Simulation summary

When LaYSn$_2$Sb$_2$O$_{12}$ in P31m, No. 157 is calculated with B1WC (remark: doubtful: it includes the strain energy of another functional's geometry), the energy of mixing ΔE$_{mix}$ (reference states: LaSnSbO$_6$ and YSnSbO$_6$, both in space group P-31m) is -0.418 meV per atom.